formula	space group	system	method	remark	surface energy [J/m^2]
Ti<sub>2</sub>MoC<sub>3</sub>	P6<sub>3</sub>/mmc	(10-11) facet	r²SCAN	-	2.8
K<sub>2</sub>Hf<sub>3</sub>O<sub>6</sub>(O<sub>2</sub>)	P2<sub>1</sub>/m	(100) facet	r²SCAN	may be polar	1.1
LaSnS	P4/nmm	(111) surface	r2SCAN+rVV10	-	0.8
YMnFe4	F-43m	(311) surface	r²SCAN	-	1.6
Cs<sub>2</sub>CdGeSe<sub>4</sub>	Pca2<sub>1</sub>	(101) facet	r2SCAN+rVV10	-	0.4
NaGdTaNbO7	Imma	(011) surface	r²SCAN	-	1.2
WRu	P4/mmm	(201) facet	r²SCAN	-	3.0
Sc<sub>3</sub>GaN	Pm-3m	(310) facet	r²SCAN	-	1.8
marcasite-type OsTe<sub>2</sub>	-	(101) facet	r²SCAN	-	0.9
Ca<sub>3</sub>Al<sub>2</sub>Sb<sub>4</sub>	Pnnm	(121) facet	r²SCAN	-	0.6
epsilon-TaN	P-62m	(11-22) facet	r²SCAN	-	2.7
LiMoOBrF<sub>4</sub>	P1	(-111) facet	r2SCAN+rVV10	may be polar	0.4
WMoS<sub>4</sub>	P-6m2	(10-14) facet	r2SCAN+rVV10	may be polar	1.4
K<sub>2</sub>NaAgAl<sub>4</sub>S<sub>8</sub>	P-1	(01-1) facet	r2SCAN+rVV10	perhaps lowered by a distortion	0.5
LiBF<sub>4</sub>	Cmcm	(111) facet	r2SCAN+rVV10	-	0.4
FeCoSi2	R3	(01-12) surface	r²SCAN	-	2.2
Y<sub>4</sub>Be<sub>4</sub>Al<sub>3</sub>Si	P-6m2	(10-11) facet	r²SCAN	-	1.5
Rb<sub>2</sub>SnBr<sub>2</sub>F<sub>2</sub>	Pnma	(401) facet	r2SCAN+rVV10	-	0.2
cuprite (Cu<sub>2</sub>O)	-	(221) facet	r²SCAN	-	0.9
CsRbK<sub>2</sub>Pd<sub>2</sub>P<sub>4</sub>	Amm2	(011) facet	r2SCAN+rVV10	may be polar	0.5
K<sub>2</sub>PrSbS<sub>4</sub>	C2	(001) facet	r²SCAN	may be polar	0.7
Ag<sub>6</sub>Ge<sub>4</sub>Si<sub>6</sub>P<sub>12</sub>S	I-43m	(110) facet	r²SCAN	-	0.9
Ta<sub>9</sub>Ir<sub>8</sub>AuGa<sub>2</sub>Si<sub>7</sub>	I-4m2	(001) facet	r²SCAN	may be polar	2.2
Sr2SnO4	P-62m	(11-21) surface	r²SCAN	may be polar	1.1
InGa<sub>2</sub>S<sub>3</sub>	Pnnm	(110) facet	r2SCAN+rVV10	-	0.5
YNbB<sub>4</sub>	Pmmm	(021) facet	r²SCAN	-	2.2
SnGeO<sub>4</sub>	Cmmm	(100) facet	r²SCAN	-	1.4
CdIn<sub>2</sub>SnP<sub>4</sub>	I-42m	(001) facet	r2SCAN+rVV10	may be polar	1.0
Zn<sub>2</sub>S	Pa-3	(100) facet	r²SCAN	perhaps lowered by a distortion	0.2
Ni<sub>12</sub>B<sub>3</sub>P	Pm	(210) facet, ISPIN = 1	GGA-PBEsol	-	2.6
gamma-TeO<sub>2</sub>	-	(021) facet	r²SCAN	-	0.4
NaFeS<sub>2</sub>	I-42d	(110) facet	r²SCAN	-	0.6